First-principles data

* YSc2NpO8 (Cmmm): DFT (r2SCAN) hole mass (along b) 0.51 m_e, hole mass (along c) 3.6 m_e, hole mass (along a) 25 m_e